Compound; Case; Theory; Remark; Result
a-InGaZnO4 (cooling rate 3 K/ps); "O atom (bonded to 3 In and 1 Ga; 3.86 Å from the defect) at an O vacancy (charge 0; the missing O was bonded to 2 In, 1 Ga and 1 Zn; nearest metals Zn at 1.5 Å, In at 1.9 Å, Ga at 2.1 Å, In at 3.0 Å and Ga at 3.6 Å)"; LAK on r2SCAN geometries; "such values missed their lab check; a learned potential made the glass; includes a lasting rearrangement of the glass"; ¹⁷O quadrupolar coupling constant C_Q -2.30 MHz
a-Al2O3 (7.2 OH/nm²); O atom (bonded to C, and to Al of the surface) of intact adsorbed acetone, adsorption density 0.90 nm⁻²; PBEsol ΔSCF on r2SCAN+rVV10 geometries; "one small patch, and a learned potential made the glass; the surface is metastable, as it has a lower form; less sure, as electrons probably drifted into a level that the hole pulls down"; "EB(O 1s) (adsorbate-free surface E_vac = 0, calibrated to one experimental line) 538.52 eV; O 1s BE shift from the substrate signal 2.48 eV"
α-cristobalite SiO2(101) with 4.9 Q3 silanols (single Si-OH) per nm²; "reaction O-Si(SiCl3)Cl2* + H2O → O-Si(SiCl3)Cl(OH)* + HCl (co-reactant's ligand exchange; following O-H* + Si2Cl6 → O-Si(SiCl3)Cl2* + HCl; the grafted Si is bonded to one O of the surface; SiCl3 = trichlorosilyl), surface cell area 1.63 nm²"; transition-state theory on HSE06-D3(BJ)//r2SCAN+rVV10; r2SCAN+rVV10 missed its lab check on barriers; "log rate (base 10, s⁻¹ per free site) with the gas at 1 Torr as the initial state, at 100 °C 1.5; log rate (base 10, s⁻¹ per free site) with the gas at 1 Torr as the initial state, at 200 °C 1.6; log rate (base 10, s⁻¹ per free site) with the gas at 1 Torr as the initial state, at 300 °C 1.7; log rate (base 10, s⁻¹ per free site) with the gas at 1 Torr as the initial state, at 400 °C 1.8; log k (base 10, s⁻¹) referenced to the adsorbed state, T = 100 °C 4.8; log k (base 10, s⁻¹) referenced to the adsorbed state, T = 200 °C 6.4"
Na + Fe system (two neutral atoms in free space); lowest-energy spin-unrestricted solution found; scalar-relativistic r2SCAN; -; "net unpaired electron count at an internuclear distance of 1 Å 1; net unpaired electron count at an internuclear distance of 1.1 Å 1; net unpaired electron count at an internuclear distance of 1.2 Å 1; net unpaired electron count at an internuclear distance of 1.3 Å 1; net unpaired electron count at an internuclear distance of 1.4 Å 3; net unpaired electron count at an internuclear distance of 1.5 Å 3"